Simulation summary

Within PBE0-D3(BJ), the gas-phase reaction Ta(CF3)Cl4 → Ta(CF3)Cl3 + Cl is found to have an interatomic distance from tantalum to the chlorine atom of the leaving ligand in the reactant of 2.285 angstrom, a total WMBO to the leaving ligand of 1.01, an inverse compliance constant of the breaking bond of 257 N/m, a net Bader charge on the leaving group in the reactant of -0.51 e and a De to unrelaxed fragments of 444 kJ mol⁻¹.
the gas-phase reaction TaCl3(NMe2)2 → TaCl2(NMe2)2 + Cl was studied in PBE0-D3(BJ), where its interatomic distance from tantalum to the chlorine atom of the leaving ligand in the reactant equals 2.385 angstrom, its total WMBO to the leaving ligand equals 0.75, its inverse compliance constant of the breaking bond equals 170 N/m, its net Bader charge on the leaving group in the reactant equals -0.65 e and its De to unrelaxed fragments equals 501 kJ mol⁻¹.